Simulation summary

formula & symmetry & functional & average volume per atom [Å³/atom] \\
\hline
In$_{2}$GaAl$_{2}$Sb$_{5}$ (indium gallium aluminum antimonide) & No. 119 & r2SCAN & 31.5 \\
PdSeTe & No. 11 & SCAN & 22.0 \\